We ran ωB97M-V//r2SCAN+rVV10 on a neutral Pb atom on Si's site in clean Si(001)-2×1, with its top layer of Sb (2.36 nm² cell) (remark: r2SCAN+rVV10 missed its lab check; includes a rearrangement of the surface) and found that its E(layer 3, under a dimer row) − E(layer 9) is 0.22 eV.
When Al at the Σ11 (113)[1-10] symmetric tilt grain boundary of fcc Au (one solute atom per 0.71 nm²) is calculated with RPBE (remark: the same calculation in r2SCAN missed its lab check), the minimum segregation energy over all sites, relative to a substitutional site in bulk Au (negative if bound) is -0.12 eV.
We ran DFT (PBEsol) on tetragonal (P42/nmc) Hf0.5Zr0.5O2 with Al on 12.5% of the cation sites and compensating vacancies on 3.12% of the O sites (clamped to the polar phase's (111) plane at 0% biaxial strain, in its own lowest orientation, one quasi-random Hf14Zr14Al4O62 cell) (remark: not checked against measurements; the tetragonal cell is distorted, and is tetragonal only on average) and found that its theoretical band gap (counting any defect levels) is 3.82 eV.
When an adsorbed H atom on the Si-terminated NbSi2(10-12) surface precovered with 6.5 Br atoms/nm² (1.53 nm² cell) is calculated with RPBE//rev-vdW-DF2 (remark: the same calculation in rev-vdW-DF2 missed its lab check on clean surfaces; the surface itself rearranges), the formation energy w.r.t. H2 gas is -0.03 eV and the adsorption energy penalty vs. the clean surface (positive = weaker binding) is 0.28 eV.
We ran optB88-vdW//rev-vdW-DF2 on SiH4 adsorbed on Si-terminated PtSi(011) (axes b < a < c) carrying 10.1 preadsorbed F per nm² (1.58 nm² cell) (remark: the same calculation in rev-vdW-DF2 missed its lab check on clean surfaces; the surface itself rearranges; the layer rearranges into a lower form than its reference; an adsorbed state may be short-lived; it may split as it lands; the layer has a lower arrangement that the search missed; may include a further rebuilding of the surface) and found that its adsorption energy, with more negative values meaning stronger binding is -0.21 eV and its adsorption energy penalty vs. the clean surface (positive = weaker binding) is 0.07 eV.
We ran HSE06 + transition-state theory with a kT/h prefactor on an O vacancy near the interface of SiO2 on Si0.5Ge0.5(001) strained to Si (2.0 Å into the amorphous SiO2 from interface 1, total charge +1, reaction: among the atoms of Si-H-Si, a step that breaks Si-H and forms Si-Si and O-H) (remark: one path at one site in one model; a more direct path may be much lower; the products have a lower arrangement; not checked against measurements) and found that its log10 of the reverse-reaction rate per second with zero-point vibrational energy correction, 125 °C is -6.8 and its log10 of the reverse-reaction rate per second with zero-point vibrational energy correction, 400 °C is 1.5.
We ran rev-vdW-DF2 on the reaction Ru(EtCp)(dmpd)* → Ru(EtCp)* + dmpd* on Ru(10-15) precovered with 1.2 (EtCp) per nm² (1.69 nm² cell, dmpd: 2,4-dimethylpentadienyl) (remark: this method missed its lab check on clean surfaces' barriers) and found that its activation energy (E_a) relative to the adsorbed reactant state is 0.08 eV and its E_TS relative to the gas-phase reactant is -3.69 eV.
When a bilayer of α-In2Se3-type Al2Te3 (fourfold side down) sliding from AbBcA BcCaB to AbBcA CaAbC stacking (sites lettered from the bottom, anions in capitals) is calculated with DFT-LDA (remark: not checked against measurements; rough, as the gap is nearly or fully closed; the LDA lacks long-range dispersion), the interlayer binding energy (in AbBcA BcCaB stacking) is 10.88 meV/Å².